Simulation summary

formula & space group & method & remark & result \\
\hline
MnNi₂Al₅ & I4/mmm, tetragonal & DFT-r2SCAN & - & resistivity × MFP, worst axis 18.2 ×10⁻¹⁶ Ω m²; spin polarization of the current 49 % \\
ordered ScMg₀.₅Zn₁.₅ & P-3m1, trigonal & DFT-r2SCAN & - & d_NN(Sc–Zn) 2.82 Å; d_NN(Mg–Zn) 2.83 Å \\
Rb₂HgGa₂Cl₆ & P-1, triclinic & r2SCAN+rVV10 & - & number of electrons in occupied 4p states per Ga atom 1.6; number of electrons in occupied 3p states per Cl atom 5.5; centroid of the occupied Cl 3p PDOS (E_VBM = 0) -2.60 eV \\
RbAgFeBr₅ & C2/c, monoclinic & r2SCAN+U+rVV10 & - & electron density-of-states effective mass 11 m0; 300 K effective density of conduction-band states N_C 8.7e+20 per cm³; spacing of the two lowest conduction bands in the spin channel of the CBM 0.00 eV; effective mass of holes 2.8 m0; density of states effective mass of holes 4.6 m0; effective density of states for holes at T = 300 K 2.5e+20 per cm³ \\
Rb₃K₄AgF₈ & C2/m, monoclinic & DFT-r2SCAN & - & volume 19.5 Å^3/atom \\
Ce₂Ta₂O₇Cl₂ & C2/m, monoclinic & r2SCAN+U & - & theoretical slope of the minimum direct gap vs. ln(V/V_0) 2.30 eV; logarithmic volume derivative of the magnetic moment 0.11; bulk modulus 128 GPa \\
Na₈P₈O₂₄·6H₂O & P-1, triclinic & DFT-r2SCAN & - & bulk modulus 33.1 GPa \\
C4H9Br2NO2Pb2 & P-1 & r2SCAN+rVV10 & - & ΔH_f -0.49 eV per atom \\
LaOBr & P4/nmm, tetragonal & r2SCAN + spin-orbit coupling & - & Δ_SO 0.43 eV; SOC-induced valence-band spin splitting 0.00 meV; spin-splitting coefficient α_VB 0.00 eV Å; conduction-electron spin splitting 0.00 meV; linear spin-splitting coefficient of the conduction band 0.00 eV Å \\
SrLaSe₂ & P4/mmm, tetragonal & r2SCAN+rVV10 & - & d_NN(La–Se) 3.07 Å; d_NN(Sr–Se) 3.07 Å \\
Ba₄AlP₄ & P4₂/nmc, tetragonal & r2SCAN+rVV10 & - & number of electrons in occupied 5p states per Ba atom 6.0; DOS-weighted average of E − E_F over occupied Ba 5p states -12.83 eV; number of electrons in occupied 3p states per Al atom 2.0; number of electrons in occupied 3p states per P atom 4.6; DOS-weighted average of E − E_F over occupied P 3p states -1.15 eV \\
Ir₄Zn₅Ga & C2/m, monoclinic & DFT-r2SCAN & - & EFG V_zz (Ga) 6.85 ×10²¹ V/m²; quadrupole asymmetry parameter for gallium 0.01; Ga quadrupolar coupling magnitude 28.3 MHz; maximum gallium nuclear quadrupole resonance (NQR) frequency 14.2 MHz \\
C12H16Cl2MnN2O3 & P-1 & r2SCAN+rVV10 shifted to the HSE06 gap & - & RI at 589 nm (49° from the c axis) 1.59; refractive index for 589 nm light polarised at an angle of 39° to the a-axis 1.72; RI at 589 nm (41° from the c axis) 1.76 \\
LaTiSn3 & P63/mmc & DFT-r2SCAN & - & interband ε_2 at 0.5 eV 32; interband ε_2 at 0.75 eV 41; interband ε_2 at 1 eV 31; interband ε_2 at 1.25 eV 28; interband ε_2 at 1.5 eV 23; interband ε_2 at 2 eV 31 \\
Au₃SnSb & P2₁/m, monoclinic & r2SCAN+rVV10 & - & Au 5d partial density of states at the Fermi level per eV per Au atom 0.085; Sn 5s partial density of states at the Fermi level per eV per Sn atom 0.065; Sn 5p partial density of states at the Fermi level per eV per Sn atom 0.44; Sb 5s partial density of states at the Fermi level per eV per Sb atom 0.027; Sb 5p partial density of states at the Fermi level per eV per Sb atom 0.39 \\
Rb₄CuAuP₂ & C2/m, monoclinic & r2SCAN+rVV10 & - & electron density-of-states effective mass 0.44 m0; 300 K effective density of conduction-band states N_C 7.2e+18 per cm³; E_CB2 − E_CB1 0.57 eV; effective mass of holes 2.5 m0; density of states effective mass of holes 2.1 m0; effective density of states for holes at T = 300 K 7.7e+19 per cm³ \\
SrSeO₃ & Pnma, orthorhombic & DFT-r2SCAN & - & elastic constant C11 93.4 GPa; elastic constant C12 20.4 GPa; elastic constant C13 29.8 GPa; elastic constant C22 112 GPa; elastic constant C23 43.8 GPa; elastic constant C33 119 GPa \\
Mn₄FeC₂ & C2, monoclinic & DFT-r2SCAN & - & intraband plasma frequency 1.65 eV; rms electron group velocity at E_F 1.40 ×10⁵ m/s; figure of merit ρ_0λ 27.6 ×10⁻¹⁶ Ω m²; lowest plasma frequency ω_p 1.51 eV; maximum plasma energy ħω_p 1.89 eV; ρλ along the most favorable axis 22.2 ×10⁻¹⁶ Ω m² \\
CaCrGe₂O₆ & P2₁/c, monoclinic & r2SCAN+U & - & electron density-of-states effective mass 0.47 m0; 300 K effective density of conduction-band states N_C 8.2e+18 per cm³; spacing of the two lowest conduction bands in the spin channel of the CBM 1.13 eV; effective mass of holes 15 m0; density of states effective mass of holes 13 m0; effective density of states for holes at T = 300 K 1.2e+21 per cm³ \\
KNa₂P₃O₆N₃H₃·2H₂O & P-1, triclinic & DFT-r2SCAN & - & bulk-to-shear modulus ratio 1.94; longitudinal elastic wave velocity (v_l) 4.89 km/s; speed of sound (transverse waves) 2.70 km/s; mean acoustic wave velocity 3.01 km/s; Debye temperature 409 K; minimum lattice thermal conductivity 1.2 W m-1 K-1 \\
NbCrPt₆ & P4/mmm, tetragonal & DFT-r2SCAN & metallic, and in good metals electrons carry most of the heat & bulk-to-shear modulus ratio 2.39; longitudinal elastic wave velocity (v_l) 4.65 km/s; speed of sound (transverse waves) 2.41 km/s; mean acoustic wave velocity 2.70 km/s; Debye temperature 324 K; minimum lattice thermal conductivity 0.86 W m-1 K-1 \\
NdGaGe2O7 & P21/c & DFT-r2SCAN & - & average volume of neodymium atoms by Bader partitioning 15.7 Å^3; average volume of gallium atoms by Bader partitioning 8.0 Å^3; average volume of germanium atoms by Bader partitioning 7.8 Å^3; average volume of oxygen atoms by Bader partitioning 14.0 Å^3 \\
Na₂CaGdF₈ & I-4m2, tetragonal & DFT-r2SCAN & - & d_NN(Gd–F) 2.28 Å; d_NN(Ca–F) 2.34 Å; d_NN(Na–F) 2.39 Å \\
CsTbSe₄ & P4/nbm, tetragonal & r2SCAN+rVV10 & 4f levels left out & theoretical smallest direct gap 1.44 eV \\
LaAu₃Ga₇ & R-3c, rhombohedral & DFT-r2SCAN & - & interband ε_2 at 3 eV 18; interband ε_2 at 5 eV 5.8 \\
Mg₃ZrTi₂N₆ & C2/m, monoclinic & DFT-r2SCAN & - & Ti quadrupolar coupling magnitude 1.25 MHz; maximum titanium nuclear quadrupole resonance (NQR) frequency 0.267 MHz \\
Cr(SO₄)₂ & C2/m, monoclinic & DFT-r2SCAN & - & Curie point T_c 117 K; mean-field ordering temperature 342 K; T_CW 342 K; bandwidth of spin-wave excitations 177 meV \\
Y₅Zr₃ & Cmmm, orthorhombic & DFT-r2SCAN & - & number of electrons in occupied 4d states per Y atom 2.1; DOS-weighted average of E − E_F over occupied Y 4d states -1.10 eV; number of electrons in occupied 4d states per Zr atom 3.0; DOS-weighted average of E − E_F over occupied Zr 4d states -0.98 eV \\
SrZnAs₂ & I4/mmm, tetragonal & DFT-r2SCAN & - & shear modulus 37.2 GPa; E 91.2 GPa; negative ratio of transverse to axial strain 0.22; density 5.50 g/cm^3; bulk modulus 54.5 GPa; universal anisotropy index A^U 0.25 \\
Li₃Mn₂Cr₂O₈ & P-1, triclinic & DFT-HSE06 & - & theoretical electronic band gap 2.44 eV \\
CaBiMgO₄ & Imma, orthorhombic & DFT-r2SCAN & - & CIE L* 41; redness (a*) -2; color parameter b* -6; chroma in the CIE L*a*b* colour space 7 \\
Y₆Cu₂Ga & Immm, orthorhombic & DFT-r2SCAN & - & ΔH_f -0.26 eV per atom \\